Formula	Case	Functional	Remark	Result
α-cristobalite SiO2(101) with 4.9 single silanols per nm²	reaction O-AlMe(OiPr)* + NH2 → O-AlMe(OCMe2)* + NH3 (hydrogen abstraction by a radical; following O-H* + AlMe2(OiPr) → O-AlMe(OiPr)* + CH4; the grafted Al is bonded to one O and one OH of the surface), 1.63 nm² cell	HSE06-D3(BJ)//r2SCAN+rVV10	not checked against measurements; depends by tenths of an eV on whether the radical is hydrogen-bonded; depends on whether the radical takes a hydrogen bond; other bonds change too; the saddle may be that of another motion	reverse activation energy relative to the adsorbed products 1.10 eV; overall activation energy (maximum energy increase from any state to any later state, including desorption) 1.08 eV
otherwise adsorbate-free Si(001)-(2×1) slab containing rebonded SB steps	reaction CH3* + H* → CH4(g) (recombinative desorption) at the two atoms of the upper terrace's last dimer (Si-CH3 and Si-H), lateral cell area of 4.73 nm²	RPBE//r2SCAN+rVV10	r2SCAN+rVV10 missed its lab check on barriers; its electronic state is in doubt; the steps were kept buckled, though a level form with spins is lower in some methods	reverse activation energy from the adsorbed products 1.19 eV